Computed values

rev-vdW-DF2 run on pristine (0001) facet of Co, ordered monolayer of the phosphonic acid C6H6F9O3P (R-PO(OH)2 → RPO3H* + ½ H2, R = 1H,1H,2H,2H-perfluorohexyl), 3.81 molecules/nm², 2 per cell (remark: not checked against measurements; uncertain by about 0.2 μB) finished: coating-induced spin moment change of the ferromagnetic slab = -0.1 μB per molecule